DFT results

Ti5Si3O (space group P6_3/mcm) by DFT (r2SCAN) → net magnetic moment 0.00 μB/atom
CaTe3 (space group P2_1/m) by optB86b-vdW → density 5.68 g/cm³, energy above competing phases 129 meV/atom, states at Fermi level 0.55 per eV per atom
TaOCl2 (space group C2/m) by r²SCAN+rVV10 (remark: without LO-TO splitting) → highest zone-center phonon frequency 461 cm-1
LuCo4B4 (space group P4_2/n) by DFT (r2SCAN) (remark: the magnetic order is undecided) → largest atomic moment 0.27 μB, magnetisation 0.00 T, size of the spin polarisation at Fermi level 0.0 %, lead of parallel spins over the best other order -1.2 meV per magnetic atom